Calculations on Ge3Si13 (space group Pm) (+1.5% biaxial strain in the (001) plane) with PBE yield a hole effective mass mh* harmonically averaged over directions of 0.192 m_0, an elastic strain energy of 5.616 meV per atom and a direction-averaged in-plane stress σip (positive for tension) of 2.820 GPa.
Calculations on ScGaO3 (space group R-3) (at the lattice parameters of InGaO3) with LDA yield a hole effective mass mh* harmonically averaged over directions of 1.622 m_0.